Computed values

Formula	System	Theory	Result
Pt(CH3COCHCOCH3)2 in solid form	crystalline molecular solid, P-1 symmetry, primitive-cell Z = 1	rev-vdW-DF2	average Pt–O bond length 1.997 angstrom; closest approach of carbon atoms in different molecules 3.28 angstrom; shortest non-bonded O...H distance between molecules 2.55 angstrom; shortest non-bonded C...H distance between molecules 2.86 angstrom; shortest non-bonded Pt...C distance between molecules 3.68 angstrom
solid Pt(C8H5F3NO)2 (C8H5F3NO has SMILES [O-]C(=Cc1ccccn1)C(F)(F)F)	molecular solid, P-1, 2 f.u. per primitive cell	rev-vdW-DF2	average Pt–O bond length 1.998 angstrom; average Pt–N bond length 2.061 angstrom; shortest non-bonded C...H distance between molecules 2.56 angstrom; shortest non-bonded F...H distance between molecules 2.34 angstrom; closest approach of carbon atoms in different molecules 3.52 angstrom; shortest non-bonded Pt...C distance between molecules 3.38 angstrom